Calculated properties

Formula  Space group  Theory  Calculated minimum direct band gap (G0W0+SOC) [eV]  Calculated difference between the direct and fundamental band gaps (G0W0+SOC) [eV]
InSb2Se  P-1  G0W0@r2SCAN (with r2SCAN's spin-orbit coupling added)  1.15  0.19
Rh2O3(II)-type gallium oxide  -  G0W0@r2SCAN (with r2SCAN's spin-orbit coupling added)  5.00  0.19
CdSe2  P-42_1m  G0W0@r2SCAN (with r2SCAN's spin-orbit coupling added)  2.16  0.24
rhombohedral aluminum carbide  -  G0W0@r2SCAN  3.11  0.71
beta-GaInO3  -  G0W0@r2SCAN (with r2SCAN's spin-orbit coupling added)  4.04  0.05
Li4HgTeO6  C2  G0W0@r2SCAN (with r2SCAN's spin-orbit coupling added)  3.80  0.30
RhAsSe  P2_13  G0W0@r2SCAN (with r2SCAN's spin-orbit coupling added)  1.92  0.37
WAs2Te2  P3m1  G0W0@r2SCAN (with r2SCAN's spin-orbit coupling added)  0.98  0.00